{"compound": "the gas-phase ion-pair formation e⁻ + SiH2 → SiH⁺ + H⁻ + e⁻", "method": "r²SCAN-D4//ωB97X-D3(BJ)", "remark": "not checked against measurements", "minimum energy thermochemically required for the reaction at 0 K [eV]": 10.64}
{"compound": "polar orthorhombic (Pca21) ZrO2 with Gd on 12.5% of the cation sites and compensating vacancies on 3.12% of the O sites", "system": "(111) film at 0% biaxial strain, one quasi-random Zr28Gd4O62 cell", "method": "r²SCAN+rVV10", "remark": "a more distorted form of the stress-free polar phase is lower", "mean BEC of Gd [e]": 4.05, "mean BEC of Zr [e]": 5.30, "mean BEC of O [e]": -2.65}
{"compound": "lutetium monosilicide", "space_group": "Cmcm, orthorhombic", "system": "vacancy-mediated Lu self-diffusion jump, jump distance 3.43 Å, fractional displacement (0, -0.28, -0.5)", "method": "RPBE", "remark": "not checked against measurements", "migration energy E_m [eV]": 2.76}
{"compound": "Rh(CH2CHCH2)2(CH2CCH2)* → Rh(CH2CHCH2)2* + CH2CCH2* on Si-terminated RhSi(011) (MnP type, lattice parameters b < a < c)", "method": "rev-vdW-DF2", "remark": "this method missed its lab check", "forward barrier E_a,fwd, referenced to the adsorbed reactant [eV]": 0.70}
{"compound": "C out-diffusion at the Rh(100) surface", "system": "θ_C = 1.7 nm⁻², IS: lowest subsurface minimum at depth ≤ 2.15 Å, FS: lowest on-surface minimum", "method": "rev-vdW-DF2", "E_a (overall, without ZPE) [eV]": 0.53, "ΔE_ZPE (transition state minus initial state) [eV]": -0.03, "pre-exponential factor at 300 °C [s⁻¹]": 8.7e+12}
{"compound": "fluorinated (-111) surface of monoclinic HfO2 with 18.3 F atoms per nm²", "system": "O atom (bonded to C, and to Hf of the surface) of intact adsorbed HCOOH, surface coverage 0.76 nm⁻²", "method": "PBEsol ΔSCF on r²SCAN+rVV10 geometries", "remark": "not checked against measurements; the surface is metastable, as it has a lower form; a bond of the surface opens", "ΔBE(O 1s) vs. O bonded to C in HCOOH(g) [eV]": 0.73}
{"compound": "La-substituted wurtzite GaN (33.3% cation-site substitution)", "system": "(0001) thin film under +1% biaxial strain, one quasirandom Ga32La16N48 supercell", "method": "DFT-LDA", "remark": "not checked against measurements", "unit-cell dimension a [Å]": 3.428, "cell length c [Å]": 5.411}
{"compound": "methylated amorphous SiO2 (a model of SiOCH), with 2.8 Si-CH3 and 1.4 OH per nm²", "system": "SiCl4 adsorbed, 1.45 nm² cell", "method": "r²SCAN+rVV10", "remark": "one patch of a glass that a learned potential made; the slab may have a lower form", "shortest adsorbate–surface Cl–H distance (Cl of the adsorbate, H of the surface) [Å]": 2.40, "Bader charge of the adsorbate [e]": 0.02}
{"compound": "Br-substituted AlN(0001) (6.0 NH2 replaced per nm², top Al initially 75% NH2-capped and 25% NH3-capped)", "system": "removal of one surface atom as AlBr3(g), 1.00 nm^2 surface supercell", "method": "rev-vdW-DF2//r²SCAN+rVV10", "remark": "not checked against measurements; a rebuilt layer, which a real surface needn't reach; an upper bound; the polar slab has an unscreened field", "ΔE_rem (minimum over sites found, any ligands supplied by the surface) [eV]": 3.34}
{"compound": "B3 (zinc blende) Al0.67Sc0.33N containing 6.25 at.% substitutional Zn (cation-site basis) and 2.08% compensating V_N (N-site basis)", "system": "cell and ions relaxed to zero stress, single Al29Sc16Zn3N47 SQS cell", "method": "r²SCAN+rVV10", "volume per cation site [Å³]": 23.42}
{"compound": "CH2CHC(ads) on Mo(321)", "method": "rev-vdW-DF2", "shortest C–Mo bond length between adsorbate and surface [Å]": 2.14, "shortest H–Mo bond length between adsorbate and surface [Å]": 2.10, "length of the longest C-C bond within the adsorbed species [Å]": 1.45, "longest carbon-hydrogen bond length in the adsorbate [Å]": 1.14}
{"compound": "substitutional Y on the Zr site with a paired O vacancy at the 180° domain boundary on the (010) plane in polar Pca2₁ ZrO2", "system": "same tetragonal distortion in both domains, no polar-layer offset, q = +1, complex at nonpolar parent coordinates (0, 0, 0) and (0.25, -0.25, 0.25), 3-coordinate O site, 54 Å² of DW per complex, DW motion without O leaving its cation tetrahedron", "method": "HSE06 on r²SCAN+rVV10 geometries", "remark": "not checked against measurements", "clean-wall barrier for an equal wall area [eV]": 0.041}